Calculated properties

When trigonal magnesium iodate (P3) is calculated with HSE06+D3, the calculated E_g (direct) is 5.18 eV, the mass density is 5.02 g/cm³ and the energy relative to competing phases is 19 meV atom⁻¹. When triclinic Tl2RbSbF6 (P1) is calculated with r²SCAN+rVV10, the calculated E_g (direct) is 4.28 eV. When monoclinic BiTlOF2 (Pm) is calculated with r2SCAN meta-GGA, the calculated E_g (direct) is 2.48 eV. When monoclinic Au2HgSe2 (C2/m) is calculated with HSE06+D3, the calculated E_g (direct) is 1.41 eV, the mass density is 10.42 g/cm³ and the energy relative to competing phases is 39 meV atom⁻¹. We ran HSE06 hybrid DFT on rhombohedral Sc2CaCs2S5 (R3m) and found that its calculated E_g (direct) is 2.08 eV. We ran HSE06 hybrid DFT on tetragonal cadmium monofluoride (I4/mmm) and found that its calculated E_g (direct) is 3.17 eV, its mass density is 6.25 g/cm³ and its energy relative to competing phases is 117 meV atom⁻¹. We ran DFT (PBE) on AgSeS3 (C2) and found that its calculated E_g (direct) is 1.35 eV. When sulvanite-type copper tantalum sulfide (P-43m) is calculated with HSE06 hybrid DFT, the calculated E_g (direct) is 3.44 eV.